DFT results

La6As3Te2Se (space group C2/m) / r2SCAN+rVV10 / occupied Se 4p band center relative to the Fermi level -4.05 eV
Cu2SBr2 (space group C2/m) / DFT (r2SCAN) / ε″ (interband, 0.5 eV) 18 / ε″ (interband, 0.75 eV) 15 / ε″ (interband, 1 eV) 7.8 / ε″ (interband, 1.25 eV) 5.3 / ε″ (interband, 1.5 eV) 1.5 / ε″ (interband, 2 eV) 1.4
tetragonal S1 Si1 Zr1 (space group P4/nmm) / DFT (r2SCAN) / Zr 4d partial density of states at the Fermi level per eV per Zr atom 0.24 / Si 3p partial density of states at the Fermi level per eV per Si atom 0.050 / S 3p partial density of states at the Fermi level per eV per S atom 0.036
Mn3RhPd12 (space group P4/mmm) / DFT (r2SCAN) / nearest-neighbour bond length d(Mn–Pd) 2.75 Å / first-neighbor distance r(Pd–Pd) 2.75 Å / nearest-neighbour bond length d(Rh–Pd) 2.75 Å
cubic Ca1 Mg3 (space group Fm-3m) / DFT (r2SCAN) / nearest-neighbour bond length d(Ca–Mg) 3.23 Å / first-neighbor distance r(Mg–Mg) 3.23 Å
orthorhombic Cu5 Pd5 Sr2 (space group Pmmm) / DFT (r2SCAN) / mean Bader basin volume V_Bader of Sr 17.8 Å3 / mean Bader basin volume V_Bader of Pd 20.0 Å3 / mean Bader basin volume V_Bader of Cu 13.8 Å3
triclinic C22H28I4N4O2PtS2 (space group P-1) / r2SCAN+rVV10 / mean Bader basin volume V_Bader of N 13.4 Å3 / mean Bader basin volume V_Bader of H 6.3 Å3 / mean Bader basin volume V_Bader of Pt 25.0 Å3 / mean Bader basin volume V_Bader of C 9.6 Å3 / mean Bader basin volume V_Bader of O 17.9 Å3 / mean Bader basin volume V_Bader of S 24.5 Å3
monoclinic Co2 Nb1 Si2 V1 (space group Pm) / DFT (r2SCAN) / splitting of the top two valence bands 0.00 eV
La2Sc2Ge2H (space group I4/mmm) / DFT (r2SCAN) / total magnetic moment per atom 0.4 Bohr magnetons per atom
orthorhombic Er1 Rb1 S3 Zn1 (space group Cmcm) / hybrid DFT (HSE06) (remark: 4f levels left out) / calculated direct gap E_g^dir 3.75 eV
monoclinic C1 Fe2 In1 Mn1 (space group C2/m) / DFT (r2SCAN) / 3d-projected electron count per Mn site in the occupied bands 5.6 / occupied Mn 3d band center relative to the Fermi level -2.70 eV / 3d-projected electron count per Fe site in the occupied bands 6.6 / occupied Fe 3d band center relative to the Fermi level -2.92 eV / 5s-projected electron count per In site in the occupied bands 1.3 / occupied In 5s band center relative to the Fermi level -6.80 eV
Cr2Te2ICl (space group Pmm2) / r2SCAN+rVV10 / mean Bader basin volume V_Bader of Cr 11.8 Å3 / mean Bader basin volume V_Bader of Te 33.7 Å3 / mean Bader basin volume V_Bader of I 42.7 Å3 / mean Bader basin volume V_Bader of Cl 30.1 Å3
Cs3Cu5O4 (space group P21/c) / DFT (r2SCAN) / E_hull 0.0 meV/atom / cohesive energy 3.69 eV/atom / calculated density 4.69 g/cc
Ba2Pd6CuP (space group R-3m) / DFT (r2SCAN) / 3p-projected electron count per P site in the occupied bands 3.6 / occupied P 3p band center relative to the Fermi level -4.59 eV
monoclinic Rh1 Ru5 Ta6 (space group C2/m) / DFT (r2SCAN) / reflectance (λ = 450 nm) 58 % / reflectance (λ = 550 nm) 56 % / reflectance (λ = 633 nm) 56 % / reflectance (λ = 650 nm) 56 %
tetragonal Cl4 Mn1 Sr1 (space group I4_1/amd) / r2SCAN+U+rVV10 / E_hull 77 meV/atom / calculated density 2.65 g/cc